Simulation summary

DD-PBE0 gives Cl on O's site in amorphous In-Ga-Zn oxide (In:Ga:Zn = 2:1:1) (at an O site originally bonded to Ga at 1.84 Å, Zn at 1.86 Å, In at 2.14 Å, Fermi level at the conduction band minimum, against ½Cl2 and ½O2) (remark: a learned potential made the glass; not checked against measurements; one site in one model) a defect formation energy, q = -1 of 2.24 eV.